According to DFT (LDA), a (101) film of PtTe (about 14 Å thick, with O for the outermost Te) (remark: doubtful) has a work function of 5.69 eV.

At the PBEsol+DMFT level, Cu2O4PdPt [#10] shows a theoretical energy gap of 0.00 eV.

At the DFT (r2SCAN) level, a (110)-oriented C5HfZr4 surface [#139] (4.7 Å thick layer) shows a work function of 2.98 eV.

At the optB88-vdW level, Ga substituting for Si in GeSiCSn [Pmc21] (1 in 8) shows a DOS within ~0.4 eV of E_F of 0.087 states/eV per atom.

At the DFT (r2SCAN) level, MgTa2Se2S2 [Pnnm] shows an average nearest-neighbor distance around Se (CN = 4) of 2.646 Å.

At the vdW-DF3-opt1 level, a neutral In vacancy (site 3 of 4) in Au3Ag5In4 [P3m1] (48-atom cell, from the pure elements) (remark: doubtful: it includes the strain energy of another functional's geometry) shows a formation energy E_f of 0.37 eV.

At the rev-vdW-DF2 level, a (10-10)-oriented β-CNb2 surface (6.2 Å thick layer) shows a DOS within ~0.2 eV of E_F of 0.574 states/eV per atom.

At the hybrid DFT (HSE06) level, Ru substituting for Sn in rutile SnO2 [P42/mnm] (1 in 8) shows a theoretical largest energy gap near the Fermi level of 2.440 eV, a theoretical highest occupied to lowest unoccupied eigenvalue gap of 2.440 eV, a total spin moment per cell of 2 μ_B and a largest atomic spin magnetic moment of 1.366 μ_B. Experiment gives undoped SnO2 (tetragonal, P42/mnm) a band gap of 3.6 eV.

According to r2SCAN+D3(BJ)-ATM, neutral V_Pt (10-fold site) in Pt5SbSn [#123] (relative to the pure elements, supercell of 28 atoms) has a formation energy E_f of 0.77 eV.

According to DFT (r2SCAN), Si_Ti in MoSi2-type PdTi2 [#139] (1 out of 18) has a unit cell dimension a of 3.070 Å, a c-axis length of 10.02 Å, a mean distance between the dopant and its 14 nearest neighbours of 2.903 Å and a change in cell volume per atom of -1.223 %.

According to HSE06+D3(BJ), Cu_Ag in AgO5Se2 [#2] (1 out of 4) has a substitutional energy of -2.48 eV.

According to optPBE-vdW, a (001)-oriented Cu4InPd7 surface [#2] (6.6 Å thick layer) has a work function of 5.23 eV.